SeTeZr, 2D slab | rSCAN (remark: doubtful: it includes the strain energy of another functional's geometry) | formation energy per atom -1.29 eV/atom
rhombohedral Mg2O6SiSn in R3 | PBE (remark: doubtful: it includes the strain energy of another functional's geometry) | formation energy per atom -2.29 eV/atom
orthorhombic B2CoFe in Pmn2_1 | TPSS (remark: doubtful: it includes the strain energy of another functional's geometry) | formation energy per atom -0.39 eV/atom
rhombohedral ordered NiSe0.5S0.5 in R3m, superlattice with a 2 + 2 repeat | r²SCAN | formation energy per atom -0.40 eV/atom